When Zr2VCo3Si3 (Amm2) is calculated with DFT-PBE, the DOS near E_F (about ±0.2 eV) is 0.787 states/eV per atom.